First-principles data

Calculations on a neutral Mg vacancy (10-fold site) in SrMg5Zn2 (Immm) (24-atom cell) with PBEsol yield a DOS near EF (about ±0.4 eV) of 0.502 states/eV per atom.